Fe3CoPt3Ni5 [Pmmm] | r2SCAN meta-GGA | density of electronic states g(E) within roughly 0.4 eV on either side of the Fermi level: 0.538 states/eV per atom | spin polarisation near the Fermi level: -45.28 % | maximum local spin moment: 3.311 μ_B
cubic Ni2Mn3Si [Fd-3m], ε_biax = +1.5% in the (001) plane, all other strains zero | r²SCAN+rVV10 | density of electronic states g(E) within roughly 0.4 eV on either side of the Fermi level: 0.368 states/eV per atom | spin polarisation near the Fermi level: 8.76 % | maximum local spin moment: 3.649 μ_B
WMoSeTe3 [Pm] | PBE+D3(BJ) | density of electronic states g(E) within roughly 0.4 eV on either side of the Fermi level: 0.328 states/eV per atom
hexagonal Pb4C3Ge [P63mc] | LAK | density of electronic states g(E) within roughly 0.4 eV on either side of the Fermi level: 0.215 states/eV per atom
trigonal Sn6Cu5Au [P-3m1], +0.75% strain applied along the [0001] axis | DFT (PBEsol) | density of electronic states g(E) within roughly 0.4 eV on either side of the Fermi level: 0.322 states/eV per atom | strain energy: 0.363 meV atom⁻¹ | σ (uniaxial, tension positive): 1.009 GPa
monoclinic In3As2Sb [P2/m] | r2SCAN meta-GGA | density of electronic states g(E) within roughly 0.4 eV on either side of the Fermi level: 0.485 states/eV per atom
tetragonal Ga3Ni12Hf [P4/mmm], +2% equibiaxial strain in (001) | DFT (PBE) (remark: doubtful) | density of electronic states g(E) within roughly 0.4 eV on either side of the Fermi level: 0.773 states/eV per atom
trigonal C5Si7 [P3m1], 1.5 GPa | PBE+D3(BJ) | density of electronic states g(E) within roughly 0.4 eV on either side of the Fermi level: 0.180 states/eV per atom
monoclinic Ni7CoSi3Ge [Pm], +2.4% [001] uniaxial strain, lateral dimensions fixed | DFT (PBEsol) | density of electronic states g(E) within roughly 0.4 eV on either side of the Fermi level: 0.457 states/eV per atom | strain energy: 6.326 meV atom⁻¹ | σ (uniaxial, tension positive): 7.555 GPa
monoclinic Cr3WO8 [Pm], ε_biax = -1.5% in the (001) plane, all other strains zero | DFT (PBE) | density of electronic states g(E) within roughly 0.4 eV on either side of the Fermi level: 0.328 states/eV per atom | spin polarisation near the Fermi level: 78.82 % | maximum local spin moment: 2.105 μ_B | strain energy: 4.554 meV atom⁻¹ | average in-plane stress (σ_xx + σ_yy)/2 (tensile > 0): -4.501 GPa
orthorhombic TiZrGe2 [Pmma] | SCAN | density of electronic states g(E) within roughly 0.4 eV on either side of the Fermi level: 0.457 states/eV per atom
monoclinic Sn3Cu2Au [Cm], ε_biax = +1.5% in the (001) plane, all other strains zero | r²SCAN+D3(BJ) | density of electronic states g(E) within roughly 0.4 eV on either side of the Fermi level: 0.348 states/eV per atom | strain energy: 5.392 meV atom⁻¹ | average in-plane stress (σ_xx + σ_yy)/2 (tensile > 0): 2.861 GPa
tetragonal NiCo3Si8 [I4/mmm], +2.25% equibiaxial strain in (001) | revTPSS | density of electronic states g(E) within roughly 0.4 eV on either side of the Fermi level: 0.261 states/eV per atom | strain energy: 8.850 meV atom⁻¹ | average in-plane stress (σ_xx + σ_yy)/2 (tensile > 0): 5.168 GPa
orthorhombic InCu3Sr2O7 [Pmmm], 4 GPa | DFT (PBEsol) | density of electronic states g(E) within roughly 0.4 eV on either side of the Fermi level: 0.273 states/eV per atom
ZrTaNb4N6 [C2/m], +2% biaxial strain in the (100) plane, other dimensions held | DFT (PBEsol) | density of electronic states g(E) within roughly 0.4 eV on either side of the Fermi level: 0.335 states/eV per atom | strain energy: 17.87 meV atom⁻¹ | average in-plane stress (σ_xx + σ_yy)/2 (tensile > 0): 13.11 GPa
Nb3AsP2 [Cm], Cm order with 25% unlike pairs | r2SCAN meta-GGA | density of electronic states g(E) within roughly 0.4 eV on either side of the Fermi level: 0.238 states/eV per atom
orthorhombic Zn6AuNi5 [Pmmm], +1% equibiaxial strain in (100) | DFT-LDA | density of electronic states g(E) within roughly 0.4 eV on either side of the Fermi level: 0.355 states/eV per atom | strain energy: 1.060 meV atom⁻¹ | average in-plane stress (σ_xx + σ_yy)/2 (tensile > 0): 1.145 GPa
L12 ZnPt3 [Pm-3m], on the lattice of NiPt3 | DFT (PBEsol) | density of electronic states g(E) within roughly 0.4 eV on either side of the Fermi level: 0.762 states/eV per atom
cubic AlMn3C [Pm-3m], spin polarisation off | DFT (PBE) | density of electronic states g(E) within roughly 0.4 eV on either side of the Fermi level: 1.582 states/eV per atom | total energy relative to the ferromagnetically initialized calculation: 154.6 meV per Mn atom
hexagonal Co6LiP4 [P-6m2] | rSCAN | density of electronic states g(E) within roughly 0.4 eV on either side of the Fermi level: 0.549 states/eV per atom
trigonal NbW3S7Se [P3m1], -1% equibiaxial strain in (0001) | GFN1-xTB (tight binding) | density of electronic states g(E) within roughly 0.4 eV on either side of the Fermi level: 0.249 states/eV per atom | strain energy: 2.163 meV atom⁻¹ | average in-plane stress (σ_xx + σ_yy)/2 (tensile > 0): -2.182 GPa
rhombohedral AlMn3Mg2Se8 [R-3m], +1% equibiaxial strain in (11-20) | DFT (PBEsol) | density of electronic states g(E) within roughly 0.4 eV on either side of the Fermi level: 0.393 states/eV per atom | spin polarisation near the Fermi level: 54.04 % | maximum local spin moment: 3.721 μ_B | strain energy: 1.258 meV atom⁻¹ | average in-plane stress (σ_xx + σ_yy)/2 (tensile > 0): 0.975 GPa
trigonal NbSeTe [P3m1] | PBE+D3(BJ) (remark: doubtful) | density of electronic states g(E) within roughly 0.4 eV on either side of the Fermi level: 0.801 states/eV per atom
rhombohedral Ru11W [R32] | DFT (PBEsol) | density of electronic states g(E) within roughly 0.4 eV on either side of the Fermi level: 0.890 states/eV per atom